Computed values

N₄Ti₄Zr [I4/m], keeping the Hf₄ZrN₄ lattice; PBEsol; DOS within ~0.2 eV of EF: 0.565 states/eV per atom
Mo₃TaTi₂ [Cmmm], under uniaxial strain of +1% in the [100] direction; PBEsol; lowest q = 0 optical phonon frequency ν_opt (minus sign if imaginary): 121.8 cm⁻¹
Pb2HgZnS4 [P3m1]; r2SCAN; formation energy: -0.50 eV atom⁻¹
BaS₂Sn [Pm]; LDA; calculated lowest direct bandgap: 0.754 eV [expt.: BaS2Sn (monoclinic, P21/c): band gap 2.4 eV]
In4GaAl3P8 [I-4m2]; r2SCAN (remark: without LO-TO splitting); highest phonon wavenumber at q = 0 (without LO–TO splitting): 414 cm⁻¹
AgMo₂Pt [Pmm2]; r2SCAN; resistivity ρ at 300 K: 22.3 uOhm cm
Ta5Ru [P4/mmm]; r2SCAN; resistivity ρ at 300 K: 13.8 uOhm cm
Nb2N [P63/mmc]; SevenNet-0 (machine-learned potential); formation energy: -0.52 eV atom⁻¹ [expt.: Nb2N (phase not stated): formation enthalpy -59.9 kcal/mol (298 K)]